DFT-LDA gives wurtzite GaN with Sc on 16.7% of the cation sites, with the dopants filling adjacent basal planes in turn (stress-free, Ga40Sc8N48 cell, single domain) (remark: not checked against measurements) a stiffness matrix element C11 of 326 GPa, a stiffness matrix element C12 of 133 GPa, a stiffness matrix element C13 of 113 GPa, a stiffness matrix element C33 of 341 GPa and a stiffness matrix element C44 of 71 GPa.